Simulation summary

hydroxylated α-Al2O3(0001) (15.3 bridging OH/nm²), band of the O-H stretch of hydrogen-bonded OH bonded to two Al (2 modes per cell) at the reacting site before the step O-H* + MoCl5 → O-MoCl4* + HCl, 1.4 nm² surface cell | rev-vdW-DF2 | mean length of the stretching bonds 0.986 Å
Si(100)-(2×1) surface made up of H–Si–Si–NH2 dimers with all NH2 groups on one side of the row, band of the antisymmetric N-H stretch of NH2 bonded to Si (one mode per cell) at the reacting site after the step N-H* + SiMe3(NMe2) → N-SiMe3* + HNMe2, 1.2 nm² surface cell | rev-vdW-DF2 (remark: the product may have lower forms) | mean length of the stretching bonds 1.025 Å
bare beta-Si3N4 (0001), band of the symmetric C-H stretch of CH3 bonded to N (3 modes per cell) at the reacting site after the step Hf(NEtMe)4 → Hf(NEtMe)3* + NEtMe*, 1.5 nm² surface cell | rev-vdW-DF2 (remark: the product may have lower forms) | mean length of the stretching bonds 1.107 Å
SiO2(101) (α-cristobalite, 4.9 single silanols/nm²), band of the Mo-C stretch of C bonded to Mo and O (the lower in wavenumber of 2 such; one mode per cell) at the reacting site after the step Mo(CO)6 → Mo(CO)5* + CO, 1.6 nm² surface cell | rev-vdW-DF2 (remark: the product may have lower forms) | mean length of the stretching bonds 2.041 Å